DFT results

YZr4N6 (#12) by r²SCAN+rVV10 -> net spin moment 0.00 μ_B/atom
Zr5AgSb3 (P63/mcm) by DFT-r2SCAN -> net spin moment 0.00 μ_B/atom